First-principles data

UPtSn [P-62m], +1% uniaxial strain along [1-100] by PBEsol → density of states within about 0.2 eV of the Fermi level 2.446 states/eV per atom, spin polarisation near the Fermi level 73.23 %, largest spin moment on one atom 2.235 μB, energy relative to the unstrained cell 0.594 meV/atom, uniaxial stress, positive in tension 0.665 GPa
Fe2PtMn3Ni2 [R3m, no. 160], same cell size and shape as Fe2CoMn3Ni2 by PBEsol (remark: doubtful: the cells may be in different spin or electronic states, so their differences needn't come from the stated change) → density of states within about 0.2 eV of the Fermi level 1.188 states/eV per atom, spin polarisation near the Fermi level -5.50 %, largest spin moment on one atom 1.362 μB
LaRhNiSnSb [P4/nmm, no. 129], (100) biaxial strain, ε = -1% by BEEF-vdW → density of states within about 0.2 eV of the Fermi level 0.716 states/eV per atom, energy relative to the unstrained cell 2.398 meV/atom, mean in-plane stress, positive in tension -1.804 GPa
TiMnPtIn [F-43m] by r²SCAN+SOC (remark: doubtful) → density of states within about 0.2 eV of the Fermi level 1.133 states/eV per atom, largest spin moment on one atom 3.639 μB, largest orbital moment on one atom, in size 0.072 μB
Hf2MnSe3S3 [Cm, no. 8], same cell size and shape as Ti2MnSe3S3 by LDA → density of states within about 0.2 eV of the Fermi level 0.230 states/eV per atom, spin polarisation near the Fermi level -36.92 %, largest spin moment on one atom 2.777 μB
Nb3Ru4Sn [R-3m, no. 166] by HSE06 (remark: doubtful: the average over energy may be far from the value at the Fermi level itself, and can even change the other way) → density of states within about 0.2 eV of the Fermi level 0.817 states/eV per atom
Lu2NO [R-3m, no. 166] by r2SCAN → density of states within about 0.2 eV of the Fermi level 0.224 states/eV per atom, mean Fermi velocity 8.477 10⁵ m/s
MoPt3Cu2 [P4/mmm, no. 123], (001) biaxial strain, ε = -1% by PBEsol (remark: doubtful) → density of states within about 0.2 eV of the Fermi level 0.582 states/eV per atom